[PBEsol] rhombohedral BiInRbCsI₆ (space group R3, rhombohedral): calculated density = 4.612 g cm⁻³, nearest-neighbor distance averaged over all atoms = 3.230 Å, lattice constant a = 8.696 Å, unit-cell parameter c = 21.50 Å, mean Cs–neighbor distance (6 nearest neighbors) = 3.947 Å, mean Rb–neighbor distance (6 nearest neighbors) = 3.770 Å
[r2SCAN] monoclinic Zr₂Hf₆C₄N (space group C2/m, monoclinic): calculated density = 11.06 g cm⁻³, nearest-neighbor distance averaged over all atoms = 2.266 Å, lattice constant a = 11.34 Å, b-axis lattice constant = 6.532 Å, unit-cell parameter c = 6.465 Å, β (conventional cell) = 124.4 °
[r2SCAN] Cu2InGa5P4S4 (space group I-42m): calculated density = 4.362 g cm⁻³, nearest-neighbor distance averaged over all atoms = 2.339 Å, lattice constant a = 5.444 Å, unit-cell parameter c = 21.65 Å, mean In–neighbor distance (4 nearest neighbors) = 2.499 Å, mean Ga–neighbor distance (4 nearest neighbors) = 2.345 Å
[r2SCAN] PtCu4Ag (space group C2/m): calculated density = 11.73 g cm⁻³, nearest-neighbor distance averaged over all atoms = 2.567 Å, lattice constant a = 8.878 Å, b-axis lattice constant = 2.757 Å, unit-cell parameter c = 7.015 Å, β (conventional cell) = 113.2 °